BaSrCaSeO6 in F-43m was studied in r2SCAN, where its ΔE(VB1–VB2) equals 0.00 eV. Rh2FeSn in I4/mmm was studied in r2SCAN, where its magnetization equals 0.80 T and its P(EF) equals -8 %. Experimentally, it has a saturation moment per atom of 0.925 μB (tetragonally distorted Heusler, 4.2 K). Within r2SCAN+rVV10, TlBiCdBr6 in P-31c is found to have a mean Bader charge on thallium atoms of 0.72 e, a mean Bader charge on bismuth atoms of 1.53 e, a mean Bader charge on cadmium atoms of 1.10 e and a mean Bader charge on bromine atoms of -0.56 e. Within r2SCAN, triclinic MoGaAl in P-1 is found to have a ħω_p (intraband, unscreened) of 1.76 eV, a smallest eigenvalue of the unscreened plasma frequency tensor of 1.56 eV, a lowest plasmon energy of 18.15 eV, a solar absorptivity of the opaque material of 49 %, a light transmittance τv of a 10 nm layer of 20 % and a hyperbolic spectral bandwidth Δ(ħω) of 0.00 eV.